DFT results

With r2SCAN+U+rVV10, we obtain for tungsten(V) chloride in C2/m, monoclinic a mean atoms-in-molecules (AIM) basin volume for W of 11.8 Å³ and a mean atoms-in-molecules (AIM) basin volume for Cl of 28.2 Å³.

With r2SCAN, we obtain for BaScPuO6 in P-31c, trigonal a site-resolved magnetic moment (Pu) of 1.16 Bohr magnetons and a site-resolved magnetic moment (O) of -0.06 Bohr magnetons.

Calculations on CaNpS3 in Pnma with r2SCAN yield a site-resolved magnetic moment (Np) of 2.94 Bohr magnetons.

With r2SCAN, we obtain for Nb3V2W2 in C2/m a hyperbolic bandwidth of 0.00 eV and a mean imaginary part of the interband dielectric function from 800 to 2500 nm of 39.

With r2SCAN, we obtain for RhZnAl4 in I41/amd, tetragonal a Rh 4d orbital occupancy per atom of 8.6, a Rh 4d-band center vs. E_F (occupied states) of -3.10 eV, a Zn 3d orbital occupancy per atom of 9.9, a Zn 3d-band center vs. E_F (occupied states) of -7.96 eV, an Al 3p orbital occupancy per atom of 2.2 and an Al 3p-band center vs. E_F (occupied states) of -3.43 eV.

With r2SCAN+rVV10, we obtain for Ca2Bi in I4/mmm, tetragonal an EFG V_zz (Bi) of -8.42 ×10²¹ V/m², a quadrupole asymmetry parameter for bismuth of 0.00, an absolute value of eQV_zz/h at the bismuth nucleus of 85.9 MHz and a maximum bismuth nuclear quadrupole resonance (NQR) frequency of 14.3 MHz.

With r2SCAN, we obtain for TiPdZn in P4/nmm, tetragonal an ε_1 at 633 nm of -6.7 and an absorptive part ε_2 of the complex permittivity for 633 nm light of 35.

Calculations on CoRhSe4 in P21/c, monoclinic with r2SCAN yield a total magnetic moment per atom of 0.32 μB/atom.